Compound  Symmetry  Case  Theory  Remark  Result
gaseous NbO(OH)3  -  name: trihydroxooxoniobium  ωB97M-V without VV10//ωB97X-D3(BJ)  -  dipole moment 0.41 D
α-SnO  P4/nmm  interstitial P, with the pure elements as reservoirs  r2SCAN+rVV10 with HSE06 band edges  an unsure finite-size correction; a lower state may be missing; not checked against measurements  formation energy with Fermi level in mid gap 2.35 eV; most stable charge with Fermi level in mid gap -1 e
chlorine substituting for oxygen in amorphous gallium zinc oxide with Ga:Zn = 1:5  -  at an O site originally bonded to Ga at 1.80 Å, Ga at 1.82 Å, Zn at 1.96 Å  DFT (r2SCAN)  a learned potential made the glass; not checked against measurements; one site in one model  reaction energy of filling the O vacancy (negative if favourable) (from ½Cl2, charge 0 when empty and +1 when filled, Fermi level at the conduction band minimum) -1.17 eV; reaction energy of filling the O vacancy (negative if favourable) (from ½Cl2, charge +2 when empty and +1 when filled, Fermi level at the conduction band minimum) -2.15 eV
amorphous In-Ga-Zn oxide (In:Ga:Zn = 2:1:2)  -  In atom (neighbours O at 2.09, 2.15, 2.24, 2.26, 2.37 and 2.38 Å; nearest metal Ga at 3.11 Å; 5.3 Å from the defect) at an O vacancy (charge +1; the missing O was bonded to 1 In and 2 Ga; nearest metals Ga at 1.7 Å, Ga at 1.9 Å, In at 2.6 Å, Ga at 3.1 Å and Zn at 3.4 Å)  LAK on r2SCAN geometries  a learned potential made the glass; this form is never the stable one in HSE06  net s spin on the atom (in its PAW sphere) 0.001 electrons; net p spin on the atom (in its PAW sphere) 0.001 electrons; net d spin on the atom (in its PAW sphere) 0.001 electrons
low-density non-crystalline InGaZnO$_4$ (mass density 5.53 g/cm³)  -  O atom (bonded to 1 In and 2 Ga; to 2 In and 1 Ga without the defect; 2.68 Å from the defect) at interstitial H (charge -1; as H on metal; nearest metals Ga at 1.6 Å, Zn at 1.7 Å, Ga at 3.1 Å, Ga at 3.1 Å and Ga at 3.1 Å)  DFT (r2SCAN)  not checked against measurements; a learned potential made the glass; usually not the lowest form at this charge; without the cell's charged background, about 0.2 eV higher per unit of positive charge; with the core hole its sign may differ  initial-state O 1s binding-energy shift (relative to its element's mean in the defect-free film) -0.20 eV; initial-state O 1s binding-energy shift (relative to the same atom without the defect) 0.23 eV
one K atom on free-standing monolayer h-BN with a 21.8° tilt boundary of pentagons and heptagons, with B-B bonds  -  at the transition state for passing through  r2SCAN+rVV10  -  height above the sheet's mid-plane 0.10 Å; Bader charge of K 0.74 e; Hirshfeld moment of K 0.07 μB; net spin moment 1 μB; shortest K-N distance 2.19 Å; shortest K-B distance 2.23 Å
gas-phase dissociation AlMe(OiPr)⁺ → Al(OiPr)⁺ + CH3  -  -  ωB97M-V//ωB97X-D3(BJ)  not checked against measurements  dissociation energy at 0 K 3.78 eV
the gas-phase reaction Si3H8 → SiH(SiH3)2 + H  -  -  PBE0-D3(BJ)  -  bond dissociation enthalpy at 298 K 343.6 kJ/mol; reaction entropy at 298 K and 1 bar 124 J/(mol K)
solid Ir(C5H7O2)3  -  molecular crystal, space group P21/c, 4 formula units per primitive cell, hypothetical packing copied from the Cr analogue  r2SCAN+rVV10//rev-vdW-DF2  the same calculation in rev-vdW-DF2 missed its lab check on differences between like compounds  static sublimation energy (no vibrations) 156.0 kJ/mol; sublimation enthalpy at 298 K 149.1 kJ/mol
AlBrCl on Al-terminated γ-TiAl(110)  -  -  rev-vdW-DF2  this method missed its lab check  formation energy (against Al(s), HBr(g), HCl(g) and H2(g)) -3.58 eV
amorphous Ga-Zn-O with Ga:Zn = 1:1  -  O atom (neighbours Ga at 1.83 Å (which has 3 O), Ga at 1.84 Å (4 O), Zn at 2.00 Å (4 O); 3.09 Å from the defect) at an O vacancy (charge +1; the missing O was bonded to 2 Ga and 1 Zn; nearest metals Ga at 1.8 Å, Ga at 1.9 Å, Zn at 2.6 Å, Ga at 3.5 Å and Ga at 3.8 Å)  LAK on r2SCAN geometries  a learned potential made the glass; this form is never the stable one in HSE06  net s spin on the atom (in its PAW sphere) 0.003 electrons; net p spin on the atom (in its PAW sphere) 0.044 electrons
transition state of the gas-phase addition MoO2(acac)2 + H2O → MoO(acac)2(OH)2  -  singlet path; acac: acetylacetonate  ωB97X-D3(BJ)  -  magnitude of the imaginary frequency 1344 cm-1; total Hirshfeld charge on the first reactant's atoms 0.03 e
gas-phase reaction NH3 + cyclo[OSiH2OSiH2OSiH2OSiH2] → NH2SiH2OSiH2OSiH2OSiH2OH  -  second reactant: a molecular model of a siloxane ring of four Si; surface modeled: silica  ωB97X-D3(BJ)  -  H-N distance (reacting bond in the first reactant) 1.01 Å; H-N Mayer bond order (reacting bond in the first reactant) 1.00; Si-O distance (reacting bond in the second reactant) 1.63 Å; Si-O Mayer bond order (reacting bond in the second reactant) 1.12; Hirshfeld charge on the Si at the reaction site in the second reactant 0.5 e
gas-phase reaction e + YCl$_2$Br → YCl$_2$ + Br⁺ + 2e  -  -  ωB97M-V//ωB97X-D3(BJ)  not checked against measurements  thermochemical threshold energy at 0 K 16.32 eV
otherwise uncovered Si$_{0.75}$Ge$_{0.25}$(001)-2×1, commensurate with the silicon lattice at −1.0% strain  -  reaction Cl* + H* → HCl(g) (recombinative desorption) at the two atoms of one dimer (Ge-Cl and Ge-H), 2.36 nm² cell  r2SCAN+rVV10  one random arrangement of the alloy  Cl-H distance at the transition state (a bond that the reaction forms) 1.45 Å; Ge-H distance at the transition state (a bond that the reaction breaks) 2.02 Å; Ge-Cl distance at the transition state (a bond that the reaction breaks) 2.57 Å; lower bound on the transition state's imaginary frequency 213 cm-1
wurtzite AlN with Y on 8.33% of the cation sites  -  (0001) film at -3% biaxial strain, one quasi-random Al44Y4N48 cell, single domain  DFT (PBEsol)  not checked against measurements  piezoelectric constant e33 1.18 C/m²; piezoelectric constant e31 -0.82 C/m²; piezoelectric constant e15 -0.61 C/m²; piezoelectric constant e31,f of a clamped film -1.21 C/m²
LiNbO$_3$ (lithium niobate)  R3c  LiNbO3-type structure, in tension along [10-11], other stresses relaxed  DFT (r2SCAN)  past the first instability in r2SCAN  lowest phonon frequency (over a small supercell's wavevectors without the translations, negative if imaginary, at 9.4% tensile strain) 2.56 THz
hexagonal La$_2$O$_3$ with a bare (0001) surface  -  N atom (in C6H18HfN3; bonded to 2 C and Hf, and to La of the surface) of the adsorbed product of the step Hf(NMe2)4 → Hf(NMe2)3* + NMe2*, coverage 0.83 per nm²  r2SCAN on r2SCAN+rVV10 geometries  the product may have lower forms; a little less sure, as it converged slowly  Bader charge of N (with the core hole, counting its charge) -1.21 e; adsorbate's gain of Bader electrons with the core hole (which overstates the charge transfer) 0.20
the reaction Mo(N(CH3)2)4* → Mo(N(CH3)2)3* + N(CH3)2* on Mo(110) precovered with 24.0 B per nm²  -  1.75 nm² cell  r2SCAN+rVV10//rev-vdW-DF2  the same calculation in rev-vdW-DF2 missed its lab check on clean surfaces' barriers; the saddle has no imaginary mode on a rigid slab; the surface itself rearranges; the search may have missed a lower arrangement of the layer  activation barrier from the adsorbed reactant 0.07 eV; energy of the transition state relative to the gas-phase reactant -4.35 eV
interstitial H near the interface of Si$_{0.75}$Ge$_{0.25}$ strained to Si(001)  -  6.8 Å into the Si from interface 1, bonded to 2 Si at charge +1, bonded to 1 Si at charge -1  TASK  one site in one model; the same calculation in HSE06 missed its lab check  transition level above valence band of Si0.75Ge0.25 (+1/-1) 0.40 eV
TaC (tantalum carbide)  Fm$\bar{3}$m  Si solute, rich limits set by the pure elements or spontaneous vacancies, ignoring other compounds  PBEsol on r2SCAN geometries  the same calculation in r2SCAN missed its lab check  equilibrium activation energy of diffusion by C vacancies, from its most stable site (Ta-rich) 4.16 eV; equilibrium activation energy of diffusion by C vacancies, from its most stable site (C-rich) 5.45 eV
dried amorphous SiO$_2$ surface with strained, exposed Si and a free OH density of 1.4 nm⁻²  -  C atom (bonded to 2 H, C and Ru) of intact adsorbed (2,4-dimethylpentadienyl)(ethylcyclopentadienyl)ruthenium, coverage 0.69 per nm²  r2SCAN ΔSCF on r2SCAN+rVV10 geometries  its lab check passed, but had no case like this; one small patch, and a learned potential made the glass; the surface is metastable, as it has a lower form  core-level C 1s binding energy (from the vacuum level of the adsorbate-free surface, calibrated to one measured line) 290.40 eV
amorphous Ga-Zn-O with Ga:Zn = 1:2  -  Ga atom (bonded to 4 O; 3.74 Å from the defect) at interstitial H (charge -1; as a hydroxyl; nearest metals Ga at 2.3 Å, Zn at 2.4 Å, Ga at 2.7 Å, Ga at 2.8 Å and Zn at 2.9 Å)  HSE06 on r2SCAN geometries  such values missed their lab check; a learned potential made the glass; metals trap two of the electrons, and in HSE06 such forms are almost never as stable as charge +1  quadrupole coupling C_Q of ⁷¹Ga 16.2 MHz
gas-phase dissociative electron attachment e⁻ + In(dmae) → In + dmae⁻  -  dmae: 2-dimethylaminoethoxo  PBE0-D3(BJ)//ωB97X-D3(BJ)  not checked against measurements  thermochemical threshold energy at 0 K 2.02 eV
Zr in place of one Ru atom 4.3 Å below the Al-terminated RuAl(100) surface  -  -  rev-vdW-DF2  -  height of Zr above the clean surface's top atoms -4.25 Å; displacement of Zr from the lattice site 0.05 Å; distance from Zr to the nearest Al 2.78 Å; distance from Zr to the nearest Ru 2.86 Å; Bader charge of Zr 1.13 e; largest displacement of a host atom 0.24 Å
clean (11$\bar{2}$0)-oriented AlN surface  -  reaction Be (adatom) + Al (top layer) → Be (top layer) + Al (adatom) (an adatom's exchange into the top layer), 1.07 nm² cell  transition-state theory on RPBE//r2SCAN+rVV10  not checked against measurements  log10 of the rate constant of crossing the barrier in s⁻¹ (1100 °C) 9.3; log10 of the rate constant of crossing the barrier in s⁻¹ (1350 °C) 9.9; log10 of the rate constant of crossing the barrier in s⁻¹ (1600 °C) 10.3
glassy Nb$_2$O$_5$  -  one Ar atom, at one cell's bottleneck, in a ring of 7 Nb and 7 O atoms, centred 1.84 Å from the nearest atom of the undisturbed glass, closest contact Ar to O 2.46 Å  PBE0-D3(BJ) on r2SCAN+rVV10 geometries  not checked against measurements; a learned potential made the glass; bonds of the glass change  barrier to permeation (highest point of the easiest path through the glass, relative to the free gas) 2.32 eV; barrier to diffusion (highest point of the easiest path through the glass, relative to the lowest site) 1.97 eV
bare Pt(111) surface  -  reaction Ru(PhEt)(Et-chd) → Ru(Et-chd)* + PhEt* (Ru(PhEt)(Et-chd) = (1-ethyl-1,4-cyclohexadiene)(ethylbenzene)ruthenium), 1.07 nm² cell, gas at 10 Pa  transition-state theory on optB88-vdW//r2SCAN+rVV10  r2SCAN+rVV10 missed its lab check on sticking probabilities; a higher saddle may lie on the way; an upper limit; its electronic state is in doubt; no saddle was found  log10 of the reaction probability per collision (250 °C) 0.0
Si$_3$Ge (P-4m2) with a substitutional Sb concentration of 2.5×10²⁰/cm³ (2.08% of Ge lattice sites)  -  ordered alloy, periodic array of neutral dopants, at the undoped r2SCAN lattice, no spin-orbit coupling  TASK on r2SCAN geometries  not checked against measurements  band velocity relative to the undoped band's (corrected for the array's band folding, at the Fermi surface) 1.01; spectral weight kept by the unfolded band (at the Fermi surface) 97 %; share of the band on Sb (at the Fermi surface) 3.0 %; share of the band on the replaced atom before doping (at the Fermi surface) 0.9 %
Cu at the [1$\bar{1}$0]-tilt Σ11 (113) symmetric grain boundary in fcc Ir  -  substituting for Ir, 2.72 solute atoms per nm²  LAK + Landauer transport  the same calculation in r2SCAN missed its lab check on pure metals' clean boundaries; may not be converged  specific resistance added to the clean boundary's 0.15 fΩ m²; specific resistance 0.448 fΩ m²; mean electron reflection probability 47.3 %; Landauer conductance per area 1.056 ×10¹⁵ S/m²
gaseous MgH(NHMe)⁻  -  doublet, anion of: hydrido(methylamido)magnesium  ωB97X-D3(BJ)  -  Hirshfeld charge on the Mg atom -0.16 e; Hirshfeld charge on the lone H on the central Mg -0.32 e; Hirshfeld charge on the methylamido ligand -0.52 e; Hirshfeld spin population on the Mg atom 0.88; Hirshfeld spin population on the lone H on the central Mg 0.06; Hirshfeld spin population on the methylamido ligand 0.07
Hf  P63/mmc  La on Hf's site at the I2 stacking fault on (0001)  RPBE on r2SCAN geometries  not checked against measurements  segregation energy (on the site nearest the fault plane, negative if bound) -0.284 eV